| Compound | Symmetry | Case | observed | Functional | Remark | Formation energy [eV per atom] |
|---|---|---|---|---|---|---|
| RuAg2SOF4 | Cm, #8 | - | - | rev-vdW-DF2 | - | -1.05 |
| Mo2Zn | P-3m1 | - | - | DFT (PBEsol) | - | 0.08 |
| InAlSe3 | Cc | - | - | DFT-LDA | doubtful: it includes the strain energy of another functional's geometry | -0.64 |
| In3GaSb4 | Pm-3m | - | - | r2SCAN meta-GGA | - | 0.01 |
| In3P2As | Pm | - | - | r2SCAN meta-GGA | - | -0.38 |
| Cu8LiZn5 | C2/m, #12 | - | - | WC | doubtful: it includes the strain energy of another functional's geometry | -0.09 |
| SrRh2Zn2 | I4/mmm, #139 | - | - | HSE06 hybrid DFT | doubtful: it includes the strain energy of another functional's geometry | -0.38 |
| Ta5Te4 | I4/m, #87 | - | - | HSE06 hybrid DFT | - | -0.26 |
| AgGaTeSe | I212121, #24 | - | - | HSE06 hybrid DFT | doubtful: it includes the strain energy of another functional's geometry | -0.45 |
| AlB3N4 | R3m | - | - | r2SCAN+D4 | doubtful: it includes the strain energy of another functional's geometry | -1.19 |
| MgCd2Hg2S5 | Imm2, #44 | - | - | r2SCAN meta-GGA | - | -0.75 |
| Ba2Rh2Zn | R-3m, #166 | - | - | MACE-MPA-0 (machine-learned potential) | - | -0.29 |
| BaAl2O4 | P21/m, #11 | - | BaAl2O4 (P63): formation enthalpy -2326 kJ/mol | HSE06 hybrid DFT | - | -3.07 |
| Ti4Fe4Co3IrIn4 | P-43m, #215 | - | - | r2SCAN meta-GGA | - | -0.13 |
| Sr2PtZn | P21/m, #11 | - | - | SevenNet-0 (machine-learned potential) | - | -0.61 |
| IrCo2AgAl4 | R-3m | - | - | DFT (PBEsol) | - | -0.48 |
| TiRh4ZnInGa | I-4m2, #119 | - | - | PET-MAD-S 1.6 (machine-learned potential) | - | -0.72 |
| LaPdZnGa2 | I-4m2, #119 | - | - | SevenNet-0 (machine-learned potential) | - | -0.68 |
| K5LiSb2 | R-3m, #166 | - | - | BEEF-vdW | - | -0.44 |
| RbHgSbSe3 | P21/c | - | - | PET-OMAD-S (machine-learned potential) | - | -0.53 |
| LaYScAlO6 | R3, #146 | - | - | SevenNet-l3i5+D3(BJ) (machine-learned potential) | - | -3.36 |
| MnFeS2 | P-4m2, #115 | nanosheet, 1 ML | - | MACE-MPA-0 (machine-learned potential) | doubtful: it includes the strain energy of another functional's geometry | -0.51 |
| AgAlSe2 | Pna21, #33 | - | - | PET-OMAD-S (machine-learned potential) | - | -0.57 |
| Na4MgZnCl4Br4 | Immm, #71 | - | - | PBEsol+D3(BJ) | doubtful: it includes the strain energy of another functional's geometry | -1.70 |
| MgCd2Hg2Te5 | Imm2, #44 | - | - | DFT-LDA | doubtful: it includes the strain energy of another functional's geometry | -0.35 |
| η-Ti3N2 | - | - | - | DFT-LDA | doubtful: it includes the strain energy of another functional's geometry | -1.90 |
| Mn2HfWO8 | Cmmm, #65 | - | - | r2SCAN meta-GGA | not the ground state | -2.54 |
| Mo2WPt6Ni3 | Cmmm, #65 | - | - | OFR2 | doubtful: it includes the strain energy of another functional's geometry | -0.22 |
| Mo2ReS5Te | Cm, #8 | - | - | rVV10 | - | -0.65 |
| Ru5Ni2Pt | Cm, #8 | - | - | r2SCAN meta-GGA | - | 0.15 |
| GaSi2GeC3N | Pm, #6 | - | - | HSE06 hybrid DFT | - | -0.22 |
| SrCe2Au6Ge6 | Fmmm, #69 | - | - | DFT (PBEsol) | - | -0.53 |